First-principles data

Q: What does rev-vdW-DF2 give for AlInB6N6P2 (C2, No. 5) (remark: doubtful)?
A: The electron effective mass is 0.98 m0.

Task: estimate the r2SCAN+D3(BJ) result for MgAgBi intermetallic (P4/nmm, No. 129).
Answer: density of states within about 0.4 eV of the Fermi energy 0.175 states/eV per atom

Q: What does r2SCAN give for a Tl_In center (site 1 of 2) in indium gallium aluminum antimonide In3GaAl2Sb6 (P2, No. 3) (1 in 6)?
A: The substitutional energy is 0.7 eV.

Task: estimate the vdW-DF-C09 result for a Pd_Ir center (site 2 of 2) in VCrIr6 intermetallic (P-6m2, No. 187) (1 in 18).
Answer: density of states within about 0.4 eV of the Fermi energy 0.692 states/eV per atom

Q: What does HSE06 give for the (100) surface plane of magnesium manganese silicide MgMnSi (P4/nmm, No. 129) (9.5 Å film)?
A: The density of states within about 0.2 eV of the Fermi energy is 0.280 states/eV per atom and the spin polarization ratio near the Fermi energy is 6.77 %.

Task: estimate the LDA result for Cs2AgPbBrCl5 (I4).
Answer: V/N 29 Å³ per atom

Q: What does PET-OMAD-S (machine-learned potential) give for a V_C (q = 0) center (site 5 of 5) in titanium zirconium molybdenum carbide Ti2Zr2MoC5 (R3m, No. 160) (40-atom cell, from the pure elements)?
A: The energy of formation is -0.1 eV.

Q: What does r2SCAN give for a neutral Ni vacancy (site 3 of 3) in Mg2GdNi9 (R-3m) (36-atom cell) (remark: doubtful)?
A: The net spin magnetization integrated over the cell is 29.9 μB.

Task: estimate the N12 result for YScO3 (Pnma).
Answer: calculated width of the largest electronic gap close to EF 4.401 eV and calculated gap between the highest occupied and lowest unoccupied levels 4.401 eV
Measurements on YScO3 (amorphous) find a band gap of 6.0 eV (film).

Q: What does r2SCAN give for the (11-20) surface plane of cesium calcium indium bromide CsCaInBr6 (P312, No. 149) (10.8 Å film)?
A: The electron affinity (EA) is 4.0 eV.

Task: estimate the PBEsol result for a Sn_Ga center (site 2 of 2) in VGa3 intermetallic (I4/mmm, No. 139) (1 in 27).
Answer: substitutional energy 1.1 eV

Task: estimate the PBEsol result for RuCo2Ni intermetallic (R3m, No. 160).
Answer: a-axis lattice constant 2.536 Å, c 24.34 Å, ρ_calc 10.20 g/cm3, average nearest-neighbor distance ⟨dNN⟩ 2.464 Å and shortest interatomic distance d_min 2.428 Å